First-principles data

1. m-hafnium dioxide, tin–yttrium defect pair (Sn_Hf–Y_Hf), lowest-energy structure taken separately for each charge: HSEsol (remark: not checked against measurements) transition level above valence band (+1/0) 0.21 eV, pressure coefficient of the transition level's height above the valence band (+1/0) -3 meV/GPa, pressure coefficient of the transition level's depth below the conduction band (+1/0) 14 meV/GPa
2. ordered Mg0.25Zn0.75Se in P-43m, phosphorus atom occupying a zinc lattice site (P_Zn), ordered alloy: HSE (remark: a charge may not be stable; the host's gap may be too narrow) transition level above valence band (+3/+2) 0.46 eV, transition level below conduction band (+3/+2) 2.18 eV, transition level above valence band (+2/+1) 0.57 eV, transition level below conduction band (+2/+1) 2.07 eV
3. wurtzite AlN in P63mc, Sc on Al's site next to interstitial H, in its lowest form at each charge: DD-r2SCAN (remark: not checked against measurements) transition level above valence band (+1/-1) 3.69 eV, pressure coefficient of the transition level's height above the valence band (+1/-1) 6 meV/GPa, pressure coefficient of the transition level's depth below the conduction band (+1/-1) 38 meV/GPa
4. Ta3N5 in Cmcm, Pb on Ta's site, on the 8f site with 6 N neighbours at a mean 2.09 Å: G0W0@r2SCAN + r2SCAN relaxation energies (remark: spin-orbit coupling matters here, and is left out; a charge may not be stable; not converged with the cell's size; not checked against measurements) transition level above valence band (-1/-3) 2.00 eV
5. low quartz (silicon dioxide), fluorine–vacancy defect pair (F_O–V_O), total spin moment of 1 μB in the 0 charge state and 0 μB in the -1 charge state, with a metastable structure in the 0 charge state: HISS (remark: it has rearranged away from the named sites; this method missed its lab check) transition level above valence band (0/-1) 5.09 eV, transition level below conduction band (0/-1) 3.88 eV
6. ordered Ga0.75Al0.25P in P-43m, strontium atom occupying a gallium lattice site (Sr_Ga), ordered alloy: r2SCAN with HSE06 band edges (remark: a charge may not be stable; this method missed its lab check) transition level above valence band (+1/0) 0.04 eV, transition level below conduction band (+1/0) 2.25 eV
7. ordered In0.25Al0.75As in P-43m, tin atom occupying an indium lattice site (Sn_In), ordered alloy: G0W0@r2SCAN + r2SCAN relaxation energies (remark: not converged with the cell's size; not checked against measurements) transition level above valence band (+1/0) 2.12 eV
8. stibnite antimony(III) sulfide, chromium atom occupying an antimony lattice site (Cr_Sb), Wyckoff position 4c, coordinated by 5 S at an average distance of 2.70 Å: r2SCAN+rVV10 with HSE06 band edges (remark: less sure for a partly filled d or f shell; a charge may not be stable; the carriers may be the host's own; this method missed its lab check) transition level above valence band (-1/-3) 1.57 eV, transition level below conduction band (-1/-3) 0.25 eV
9. beta-silicon nitride, aluminum–magnesium defect pair (Al_Si–Mg_Si), lowest-energy structure taken separately for each charge: HSEsol (remark: not checked against measurements) transition level above valence band (0/-1) 0.48 eV, pressure coefficient of the transition level's height above the valence band (0/-1) 1 meV/GPa, pressure coefficient of the transition level's depth below the conduction band (0/-1) 13 meV/GPa
10. α-quartz GeO2 in P3121, B on Ge's site, net spin 2 μB at charge +1 and 1 μB at charge 0, in a metastable form at charge +1: DD-r2SCAN (remark: the same atoms are lower as another defect) transition level above valence band (+1/0) 1.51 eV, transition level below conduction band (+1/0) 6.32 eV
11. ordered Ga0.875Al0.125As in F-43m, germanium atom occupying an arsenic lattice site (Ge_As), site 16e of an ordered alloy, 4 Ga neighbours, ⟨d⟩ = 2.46 Å: r2SCAN with HSE06 band edges + a hydrogenic model with r2SCAN's band mass (remark: spin-orbit coupling matters here, and is left out; this method missed its lab check) transition level above valence band (0/-1) 0.04 eV, transition level below conduction band (0/-1) 1.45 eV
12. ordered Mg0.75Cd0.25Te in P-43m, rhenium atom occupying a cadmium lattice site (Re_Cd), ordered alloy: HSE (remark: spin-orbit coupling matters here, and is left out; less sure for a partly filled d or f shell; the host's gap may be too narrow) transition level above valence band (+2/+1) 0.36 eV, transition level below conduction band (+2/+1) 2.39 eV, transition level above valence band (+1/0) 0.90 eV, transition level below conduction band (+1/0) 1.85 eV
13. ordered In0.25Al0.75P in P-43m, tungsten in an interstitial position (W_i), ordered alloy: HSE (remark: a lower state may be missing; spin-orbit coupling matters here, and is left out; less sure for a partly filled d or f shell; the host's gap may be too narrow; this method missed its lab check) transition level above valence band (+2/+1) 0.77 eV, transition level below conduction band (+2/+1) 1.63 eV, transition level above valence band (+1/0) 1.33 eV, transition level below conduction band (+1/0) 1.07 eV
14. InAlP2 in P-4m2, Si on P's site: DD-RSH-CAM (remark: this method missed its lab check) transition level above valence band (0/-1) 0.74 eV, transition level below conduction band (0/-1) 1.63 eV
15. an adatom of Ni on free-standing monolayer GeSe (puckered): r2SCAN+rVV10 (remark: the same atoms are lower as another defect; such values missed their lab check) transition level above valence band (+1/0) 0.07 eV, transition level below conduction band (+1/0) 1.54 eV, transition level relative to the vacuum level (+1/0) -4.92 eV, transition level above valence band (0/-1) 1.07 eV, transition level below conduction band (0/-1) 0.53 eV, transition level relative to the vacuum level (0/-1) -3.91 eV
16. ordered Hf0.5Zr0.5O2 in Pc, yttrium–hydrogen defect pair (Y_Zr–H_i), total magnetization (μB): 0 for q = 0, 1 for q = -1: r²SCAN (remark: one charge is never the lowest (negative U); one charge would lose its carrier to a band; the host itself traps this carrier about as well; this method missed its lab check) transition level above valence band (0/-1) 4.57 eV, transition level below conduction band (0/-1) -0.11 eV
17. beta-gallia in C2/m, magnesium–sulfur defect pair (Mg_Ga–S_O), lowest-energy structure taken separately for each charge: r²SCAN (remark: the pair may not be bound; not checked against measurements) transition level above valence band (+1/-1) 1.13 eV, pressure coefficient of the transition level's height above the valence band (+1/-1) 6 meV/GPa, pressure coefficient of the transition level's depth below the conduction band (+1/-1) 39 meV/GPa
18. Ni_W+V_S defect complex in free-standing 2H-WS2 single layer: HSE (remark: such values missed their lab check) transition level above valence band (+1/0) 0.34 eV, transition level below conduction band (+1/0) 2.02 eV, transition level relative to the vacuum level (+1/0) -5.77 eV, transition level above valence band (0/-1) 1.57 eV, transition level below conduction band (0/-1) 0.79 eV, transition level relative to the vacuum level (0/-1) -4.54 eV
19. zinc-blende ZnTe, silver in an interstitial position (Ag_i): r2SCAN+rVV10 with HSE06 band edges (remark: a lower state may be missing; the guest may have taken a host atom's site; spin-orbit coupling matters here, and is left out; less sure for a partly filled d or f shell) transition level above valence band (+1/-1) 1.92 eV, transition level below conduction band (+1/-1) 0.41 eV
20. diamond cubic silicon in Fd-3m, aluminum–chromium defect pair (Al_Si–Cr_i), total magnetization (μB): 4 for q = +1, 5 for q = 0: HISS (remark: this method missed its lab check) transition level above valence band (+1/0) 0.40 eV, transition level below conduction band (+1/0) 1.02 eV
21. A-lanthanum(III) oxide, nitrogen atom occupying an oxygen lattice site (N_O), total spin moment of 0 μB in the +1 charge state and 1 μB in the 0 charge state, with a metastable structure in the +1 charge state: DD-r2SCAN (remark: one charge is never the lowest (negative U); the host itself traps this carrier about as well) transition level above valence band (+1/0) 1.90 eV, transition level below conduction band (+1/0) 4.13 eV
22. Al7BN8 in Cm, Co on Al's site, an ordered alloy, on the 4b site with 4 N neighbours at a mean 1.90 Å: r2SCAN with HSE06 band edges (remark: less sure for a partly filled d or f shell; the host's gap may be too narrow; this method missed its lab check) transition level above valence band (+2/0) 1.14 eV, transition level below conduction band (+2/0) 3.95 eV, transition level above valence band (0/-1) 2.35 eV, transition level below conduction band (0/-1) 2.74 eV, transition level above valence band (-1/-2) 4.54 eV, transition level below conduction band (-1/-2) 0.55 eV
23. α-aluminium oxide, tellurium atom occupying an oxygen lattice site (Te_O), total magnetization (μB): 0 for q = 0, 1 for q = -1: HSE (remark: one charge is never the lowest (negative U)) transition level above valence band (0/-1) 7.97 eV, transition level below conduction band (0/-1) 0.15 eV
24. vacancy of B beside O on N's site in free-standing monolayer h-BN: HSE (remark: an unsure charge correction; such values missed their lab check) transition level above valence band (-1/-2) 6.23 eV, transition level relative to the vacuum level (-1/-2) -0.34 eV